Calculated properties

mBJ predicts that KNaSbNbO6 in F-43m, #216 (+1.5% biaxial strain in the (110) plane) (remark: doubtful) has a hole mass (harmonic mean over directions) of 1.792 m_e.
LDA gives NiFe3O in Pm-3m, #221 a density of states at the Fermi level of 1.250 states/eV per atom, a spin polarisation near the Fermi level of -47.89 % and a largest spin moment on one atom of 2.145 μB.